First-principles data

calcium hafnium arsenide CaHfAs2 [R-3m], +1% (0001) biaxial strain by rev-vdW-DF2 → density of states within about 0.2 eV of the Fermi energy 0.138 states/eV per atom, strain-induced change in total energy 1.958 meV atom⁻¹, mean in-plane stress (negative in compression) 1.360 GPa
copper tin oxide CuSnO2 [P4/nmm] by LDA → density of states within about 0.2 eV of the Fermi energy 0.363 states/eV per atom
Cu3AsSe4 [I-42m] by LDA → density of states within about 0.2 eV of the Fermi energy 0.308 states/eV per atom
vanadium tungsten silicide VWSi4 [C2/m] by LDA → density of states within about 0.2 eV of the Fermi energy 0.331 states/eV per atom
W-Ag compound WAg [Pm-3m], P = 4 GPa by rev-vdW-DF2 → density of states within about 0.2 eV of the Fermi energy 1.233 states/eV per atom, Fermi-surface average of vF 3.879 10⁵ m/s
tantalum tungsten carbide Ta3WC4 [R-3m], P = 10 GPa by PBEsol → density of states within about 0.2 eV of the Fermi energy 0.327 states/eV per atom
vanadium tantalum carbide VTaC2 [R-3m] by PBE → density of states within about 0.2 eV of the Fermi energy 0.423 states/eV per atom, Fermi-surface average of vF 4.751 10⁵ m/s
Co-Pd compound CoPd [Pmm2], spin polarisation off by SCAN → density of states within about 0.2 eV of the Fermi energy 2.653 states/eV per atom
NiAgCuAl [F-43m] by LDA → density of states within about 0.2 eV of the Fermi energy 0.436 states/eV per atom, Fermi-surface average of vF 7.933 10⁵ m/s
ZrTiWSi6 [P2] by optB88-vdW → density of states within about 0.2 eV of the Fermi energy 0.258 states/eV per atom
cobalt nickel silicide Co2NiSi6 [P-3m1], P = 2 GPa by optB88-vdW → density of states within about 0.2 eV of the Fermi energy 0.231 states/eV per atom
Hf3NiSi4 [Pm] by PBE → density of states within about 0.2 eV of the Fermi energy 0.462 states/eV per atom